Computed values

We ran r2SCAN+rVV10 on the etch step (*O)2SiF2 + CF3(g) → (*O)SiF2(CF3) + *O• (CF3• breaking the Si-O back bond, from the Si side; once the site has reacted with 1 HF) on α-cristobalite SiO2(101) with 4.9 F per nm² (1.63 nm² cell) (remark: charges from the smooth valence density) and found that its net atomic charge of the reacting O in the TS from Bader analysis is -1.02 e, its net atomic charge of the reacting Si in the TS from Bader analysis is 3.19 e and its net atomic charge of the reacting C in the TS from Bader analysis is 1.27 e.